{"compound": "WC-type NbN", "system": "-1.5% biaxial strain in the (0001) plane", "method": "DFT (r2SCAN)", "out-of-plane strain ε⊥ for the (0001) orientation [%]": 0.536}
{"compound": "wurtzite CuCl", "space_group": "P63mc", "system": "+1% biaxial strain in the (0001) plane", "method": "DFT (PBE)", "out-of-plane strain ε⊥ for the (0001) orientation [%]": -0.992}
{"compound": "ReMoS2Se2", "space_group": "P-6m2, #187", "system": "-1% biaxial strain in the (0001) plane", "method": "r²SCAN+D3(BJ)", "out-of-plane strain ε⊥ for the (0001) orientation [%]": 0.803}
{"compound": "kalsilite (AlKSiO4)", "space_group": "P6_3, #173", "system": "+1% biaxial strain in the (0001) plane", "method": "DFT (PBEsol)", "out-of-plane strain ε⊥ for the (0001) orientation [%]": -0.303}
{"compound": "Al3InO6", "space_group": "R3, #146", "system": "+2% biaxial strain in the (0001) plane", "method": "DFT (PBEsol)", "out-of-plane strain ε⊥ for the (0001) orientation [%]": -1.225}
{"compound": "CdZn5S6", "space_group": "P3m1", "system": "-1.5% biaxial strain in the (0001) plane", "method": "DFT (PBEsol)", "out-of-plane strain ε⊥ for the (0001) orientation [%]": 0.989}
{"compound": "InGaSb2", "space_group": "P3m1", "system": "-1% biaxial strain in the (0001) plane", "method": "DFT (PBEsol)", "out-of-plane strain ε⊥ for the (0001) orientation [%]": 0.494}
{"compound": "rhombohedral SbI3", "space_group": "R-3, #148", "system": "+1% biaxial strain in the (0001) plane", "method": "PBE+D3(BJ)", "out-of-plane strain ε⊥ for the (0001) orientation [%]": -0.622}
{"compound": "VMoTa2C4", "space_group": "R-3m, #166", "system": "+1.5% biaxial strain in the (0001) plane", "method": "DFT (PBEsol)", "out-of-plane strain ε⊥ for the (0001) orientation [%]": -1.066}
{"compound": "SnZrSSe3", "space_group": "P3m1, #156", "system": "+1.2% biaxial strain in the (0001) plane", "method": "r²SCAN+D3(BJ)", "out-of-plane strain ε⊥ for the (0001) orientation [%]": -0.720}
{"compound": "ZrMo2N3", "space_group": "P-3m1, #164", "system": "+1% biaxial strain in the (0001) plane", "method": "DFT (PBE)", "out-of-plane strain ε⊥ for the (0001) orientation [%]": -0.701}
{"compound": "B4 MgS", "system": "-1.6% biaxial strain in the (0001) plane", "method": "DFT (PBEsol)", "out-of-plane strain ε⊥ for the (0001) orientation [%]": 1.718}
{"compound": "Ga4InN5", "space_group": "R3m, #160", "system": "-3% biaxial strain in the (0001) plane", "method": "DFT (LDA)", "out-of-plane strain ε⊥ for the (0001) orientation [%]": 1.526}
{"compound": "4H-ZnS", "system": "-3% biaxial strain in the (0001) plane", "method": "DFT (PBE)", "out-of-plane strain ε⊥ for the (0001) orientation [%]": 1.785}
{"compound": "Pt3LaB", "space_group": "P6/mmm, #191", "system": "-1.6% biaxial strain in the (0001) plane", "method": "DFT (r2SCAN)", "out-of-plane strain ε⊥ for the (0001) orientation [%]": 2.301}
{"compound": "GaAlIn2O6", "space_group": "R3, #146", "system": "+1.6% biaxial strain in the (0001) plane", "method": "DFT (PBEsol)", "out-of-plane strain ε⊥ for the (0001) orientation [%]": -1.362}